Simulation summary

r²SCAN+rVV10 predicts that an N atom (in C6H18N3Zr; bonded to 2 C and Zr, and to Si of the surface) of reacted Zr(NMe2)4 (split into C6H18FN3Zr (with F from the slab, on O and Si) and C2H6N (on Si)) on fluorine-terminated (101) surface of α-cristobalite SiO$_2$ with 4.9 F atoms/nm² (coverage 0.61 per nm²) (remark: other products may be lower) has a bond distance R(N–C) of 1.47 Å, a bond distance R(N–Zr) of 2.23 Å, a N–Si bond length to the surface of 1.92 Å and a height relative to the topmost heavy atom of the surface before adsorption of 0.5 Å.